DFT results

| Crystal | System | Functional | Remark | Arrhenius desorption activation energy of the intact molecule at 250 °C [eV] | lg(A/s⁻¹) for desorption of the undissociated molecule, T = 250 °C | Base-10 logarithm of the rate constant for desorption of the intact molecule in s⁻¹ at 150 °C | Base-10 logarithm of the rate constant for desorption of the intact molecule in s⁻¹ at 250 °C | Base-10 logarithm of the rate constant for desorption of the intact molecule in s⁻¹ at 350 °C | Base-10 logarithm of the rate constant for desorption of the intact molecule in s⁻¹ at 450 °C |
|---|---|---|---|---|---|---|---|---|---|
| amorphous Si3N4 with 4.3 NH2 and 4.3 NH per nm² | SiH2I2 adsorbed, 1.16 nm² cell | transition-state theory on r²SCAN+rVV10 | not checked against measurements; one patch of a glass that a learned potential made; the adsorbed molecule has a nearly broken bond; the slab has a lower form | 0.90 | 17.7 | 7.0 | 9.0 | 10.4 | 11.4 |